First-principles data

r2SCAN+U predicts that Cu2O(SO4) in Fddd has a density of 4.48 g/cm3. Experimentally, Cu2O(SO4) (dolerophanite, C2/m) has a density of 4.17 g/cm³ (measured specific gravity).

r2SCAN+rVV10 gives NiFeAl2S5 in R3m an E_form of -0.89 eV per atom.

DFT-r2SCAN predicts that the tungsten gallium silicide WGaSi in P6₁22, No. 178 has a V/N of 14.2 A^3/atom.

DFT-r2SCAN gives ZnVN2 in I-42d a G of 58 GPa and a modulus of elasticity of 157 GPa.

r2SCAN+rVV10 gives intermetallic Li₄TlInBi₂ in P-3m1, No. 164 an E_form of -0.37 eV per atom.

DFT-HSE06 gives alpha-ZrNI in Pmmn, No. 59 a calculated minimum direct energy gap of 2.19 eV and a calculated band gap with SOC of 2.02 eV.

DFT-r2SCAN predicts that the technetium manganese boride TcMn₂B in Pnma, No. 62 has a calculated bandgap of 0.00 eV.

DFT-r2SCAN predicts that Ca₂Al₂SiO₆(OH)₂ in I-42m, No. 121 has a G of 50 GPa and a modulus of elasticity of 129 GPa.